Calculated properties

According to r2SCAN on HSE06 geometries, the complex formed by an interstitial H atom and Si-site Mg (Hᵢ–Mg(Si)) in alpha-quartz SiO₂ (spin-1/2 center with charge 0 and roughly C1 symmetry) has a total hydrogen spin population of 0.00 electrons, a total magnesium spin population of -0.01 electrons, a total oxygen spin population of 1.01 electrons and a total silicon spin population of 0.00 electrons.

According to HSE06, the complex formed by an interstitial H atom and an interstitial H atom (Hᵢ–Hᵢ) in o-HfO₂ in Pca2₁, orthorhombic (spin-1/2 center with charge +1 and roughly C1 symmetry) (remark: this charge is never the stable one; the electron may be partly the host's own) has a total hydrogen spin population of 0.28 electrons, a total hafnium spin population of 0.40 electrons and a total oxygen spin population of 0.32 electrons.